{"formula": "bare monoclinic-phase ZrO2 (-111) substrate", "case": "surface Zr atom (bonded to 6 O, and to O of the adsorbate; 1.3 Å below the adsorbate-free surface's top heavy atom) beside intact adsorbed CF3COOH, areal coverage of 0.75 per square nanometer", "xc": "r²SCAN ΔSCF on r²SCAN+rVV10 geometries", "remark": "its lab check passed, but had no case like this; at best metastable, as a reacted form is lower; a bond of the surface opens; less sure for a transition metal in a compound", "Zr 3d5/2 chemical shift referenced to the substrate's own Zr 3d5/2 line [eV]": 0.15, "initial-state part of BE(Zr 3d5/2) − BE(substrate Zr 3d5/2) [eV]": 0.00, "final-state component of the Zr 3d5/2 CLS (referenced to the substrate line) [eV]": 0.15}
{"formula": "bare monoclinic HfO2(-111)", "case": "Zr atom (in C6H18N3Zr; bonded to 3 N, and to 3 O of the surface) of the adsorbed product of the step Zr(NMe2)4 → Zr(NMe2)3* + NMe2*, coverage 0.76 per nm²", "xc": "HSE06 ΔSCF on r²SCAN+rVV10 geometries", "remark": "not checked against measurements; the product may have lower forms; less sure for a transition metal in a compound", "Zr 3d5/2 binding energy shift referenced to Zr bonded to 4 N in gas-phase tetrakis(dimethylamido)zirconium [eV]": 1.10}